{"compound": "HCl on Al/Cu-terminated θ-CuAl₂(101)", "method": "rev-vdW-DF2", "intramolecular Cl–H bond length of the adsorbed species [angstrom]": 1.33}